LAK on r²SCAN geometries gives a Zn atom (bonded to 4 O; 3.89 Å from the defect) at an O vacancy (charge 0; the missing O was bonded to 2 In and 1 Zn; nearest metals Zn at 1.6 Å, In at 1.9 Å, In at 1.9 Å, Ga at 3.3 Å and Zn at 3.6 Å) in amorphous InGaZnO₄ quenched at 3 K/ps (remark: such values missed their lab check; a learned potential made the glass) a C_Q (e²qQ/h) of ⁶⁷Zn of -21.0 MHz.